NaInI2O6 (Pc), -0.75% biaxial strain in the (001) plane by HSE06@PBE -> calculated minimum direct band gap 1.897 eV